Simulation summary

P at the Σ5 (310)[001] symmetric tilt grain boundary in bcc Mo, one solute atom per 0.78 nm² / DFT (r2SCAN) (remark: only its sign was checked against measurements) / change in ideal work of separation per segregant atom, Rice-Wang thermodynamic model, segregant at its most favourable site on either fracture surface (negative if embrittling): -1.69 eV / ΔW_sep (solute at its lowest-energy fracture-surface site): -0.35 J/m^2
fluorine at the Σ7 (321)[-111] symmetric tilt grain boundary in fcc rhodium, A = 0.81 nm² per solute / RPBE (remark: only its sign in r2SCAN was checked against measurements) / change in ideal work of separation per segregant atom, Rice-Wang thermodynamic model, segregant at its most favourable site on either fracture surface (negative if embrittling): -2.97 eV
Cl substituting for Al at the Σ5 (310)[001] symmetric tilt grain boundary in L1_2-Al₃Sc, A = 1.06 nm² per solute / DFT (PBEsol) (remark: not checked against measurements) / change in ideal work of separation per segregant atom, Rice-Wang thermodynamic model, segregant at its most favourable site on either fracture surface (negative if embrittling): -2.26 eV
As_Si substitutional defect at the coincidence-site interface of tetragonal-phase WSi₂(110) and Ta-terminated WC-structured TaN(0001), 1 solute per 0.71 nm², 4:9 surface unit cell match, twist angle 0.2°, TaN strain 3.1% and 2.3% / DFT (PBEsol) (remark: the same calculation in r2SCAN missed its lab check; an idealized interface, with no sites tried inside the TaN; the conductor would break within itself first) / Rice-Wang ΔW_sep per solute, solute retained on the cleaved WSi₂ surface (< 0 embrittling): -0.54 eV
interstitial N at the coincidence interface of NiAl(110) with bcc Ta(110), one solute atom per 0.70 nm², matched at 2:3 surface cells, rotated by 0°, Ta strained by 0.1% and 0.1% / DFT (r2SCAN) (remark: this method missed its lab check; an idealized interface, with no sites tried inside the Ta; the conductor would break within itself first) / solute-induced change in the work of separation per solute atom in the Rice-Wang model, solute on the Ta side after fracture (negative = embrittling): -0.64 eV / change in work of separation per area for cleavage that leaves the solute on tantalum: -0.15 J/m^2
interstitial F at the Σ11 (113)[1-10] symmetric tilt grain boundary in fluorite CoSi₂, A = 0.94 nm² per solute / RPBE (remark: not checked against measurements; the fracture surfaces are metastable) / change in ideal work of separation per segregant atom, Rice-Wang thermodynamic model, segregant at its most favourable site on either fracture surface (negative if embrittling): -2.07 eV
Ti_Cu substitutional defect at the (112) symmetric [1-10]-tilt grain boundary in θ-CuAl₂, A = 0.83 nm² per solute / DFT (PBEsol) (remark: not checked against measurements; the fracture surfaces are metastable) / Rice-Wang embrittlement energy per solute atom, signed negative for embrittlers and positive for cohesion enhancers, solute not redistributed after cleavage: 0.58 eV
Cl_Ni at the Σ5 (210)[001] STGB of CsCl-type NiAl, A = 0.73 nm² per solute / RPBE (remark: not checked against measurements; a lower, rearranged form isn't counted) / Rice-Wang embrittlement energy per solute atom, signed negative for embrittlers and positive for cohesion enhancers, solute not redistributed after cleavage: -3.74 eV